DFT results

According to r2SCAN+rVV10, a full inhibitor layer of diethyl sulfide (bound by Et2S → C2H5S* + C2H5*) on W (110), bare (1.48 nm² cell, 2.7 molecules per nm²) has an average S-W bond length to the surface of 2.44 Å, an average Bader charge on each molecule's largest adsorbed fragment of -0.69 e and a supercell dipole moment change from the uninhibited surface, positive when the positive end points to the vacuum of 1.83 e Å.